Calculated properties

HISS + transition-state theory with a kT/h prefactor predicts that oxygen vacancy near the a-ZrO$_2$/a-Al$_2$O$_3$ interface (5.2 Å into the amorphous Al2O3 from interface 1, total charge +2, reaction: H in the O vacancy + H on a nearby anion → the vacancy + H2) (remark: one path at one site in one model; the vacancy has moved by the end; the end differs between HSE06 and r2SCAN; not checked against measurements) has a log10(k$_{rev}$/s⁻¹) with zero-point energy correction at 125 °C of -25.9 and a log10(k$_{rev}$/s⁻¹) with zero-point energy correction at 400 °C of -9.8.
HSE06 + transition-state theory with a kT/h prefactor predicts that a Ge DB (Si3≡Ge•) near the relaxed-Si$_{0.75}$Ge$_{0.25}$(001)/SiO$_2$ interface (0.5 Å into the Si0.75Ge0.25 from interface 2, total charge 0, reaction: Ge• + NH3 → Ge-NH2 + H) (remark: one path at one site in one model; the bonds that change differ from those named; the released atom ends up bonded, not free; an end point may not be fully relaxed; the products have a lower arrangement; not checked against measurements) has a log10(k$_{rev}$/s⁻¹) with zero-point energy correction at 125 °C of 8.7 and a log10(k$_{rev}$/s⁻¹) with zero-point energy correction at 400 °C of 10.7.